First-principles data

crystal & symmetry & case & theory & remark & result \\
\hline
NaCuCdS2 (sodium copper cadmium sulfide) & P3m1, trigonal & at 3 GPa & DFT-LDA & doubtful: the gap is so narrow that the bands may be crossed or inverted & calculated minimum vertical band gap 0.141 eV \\
YInSe3 (yttrium indium selenide) & R3m, rhombohedral & - & r2SCAN+rVV10 & - & harmonic mean of the directional hole effective masses 0.550 m_e \\
intermetallic BaAgAlGa2 & Imm2, orthorhombic & - & SevenNet-l3i5 (machine-learned potential) & - & V/N 23 Å³ per atom \\
Ni2AuIn & F-43m & - & DFT (r2SCAN) & - & formation energy 0.0 eV atom⁻¹ \\